DFT results

DFT-r2SCAN predicts that O vacancy in a-InGaZnO4 (Fermi level at the conduction band minimum, against ½O2) (remark: a learned potential made the glass; not checked against measurements; some of its traps are shallow in r2SCAN, and may ionise in a larger cell) has a root-mean-square deviation of the formation energy from its site average, charge 0 of 0.45 eV.